With r²SCAN, we obtain for SrCu₅Ge₃ (Cmcm, #63) a total magnetic moment per atom of 0.00 μB per atom.
With r²SCAN, we obtain for SrCaMg₂Si₂ (P2₁/m, #11) a total magnetic moment per atom of 0.00 μB per atom.
With r²SCAN, we obtain for Cs₂PdI₅ (P4/mmm, #123) a total magnetic moment per atom of 0.00 μB per atom.
Calculations on CoVSiO₅ (Cc, #9) with r²SCAN+U yield a total magnetic moment per atom of 0.00 μB per atom.
Calculations on Ce₃Ni₇Al₁₃Ge₆ (R3m, #160) with r²SCAN (remark: the magnetic order is undecided) yield a total magnetic moment per atom of 0.04 μB per atom.
Calculations on LiMn₂Al (F4̄3m, #216) with r²SCAN yield a total magnetic moment per atom of 0.03 μB per atom.
Calculations on CaTiSiO5 (C2/c) with GGA-PBE yield a total magnetic moment per atom of 0.00 μB per atom.
With r²SCAN, we obtain for orthorhombic Bi₂MoO₆ a total magnetic moment per atom of 0.00 μB per atom.
Calculations on Nb₆Co₁₆Si₇ (Fm3̄m, #225) with r²SCAN yield a total magnetic moment per atom of 0.00 μB per atom.
With r²SCAN+rVV10, we obtain for Na₂Si₅B₅₀O₁₈ (P1, #1) a total magnetic moment per atom of 0.00 μB per atom.
Calculations on Na2GeB6Bi (P-3m1) with r²SCAN+rVV10 yield a total magnetic moment per atom of 0.00 μB per atom.
With GGA-PBE, we obtain for GdAlSi (I4₁md, #109) a total magnetic moment per atom of 0.00 μB per atom.